Computed values

Compound & Symmetry & Method & Result \\
\hline
Ca₂SbI & R3̄m & r2SCAN+rVV10, harmonic & top of the phonon spectrum by r2SCAN 226 cm⁻¹; most imaginary phonon (negative, or 0 if there is none) by r2SCAN 0 cm⁻¹; lowest optical phonon at Γ (negative if imaginary) by r2SCAN 54 cm⁻¹; mean frequency of Sb's vibrations by r2SCAN 104 cm⁻¹; root-mean-square displacement of Sb along one axis at 0 K by r2SCAN 0.042 Å; mean force constant of Sb by r2SCAN 100 N/m \\
CsRbPtP₂ & Cmcm & r2SCAN+rVV10, harmonic & top of the phonon spectrum by r2SCAN 508 cm⁻¹; most imaginary phonon (negative, or 0 if there is none) by r2SCAN 0 cm⁻¹; lowest optical phonon at Γ (negative if imaginary) by r2SCAN 45 cm⁻¹; mean frequency of Rb's vibrations by r2SCAN 81 cm⁻¹; root-mean-square displacement of Rb along one axis at 0 K by r2SCAN 0.0526 Å; mean force constant of Rb by r2SCAN 36 N/m \\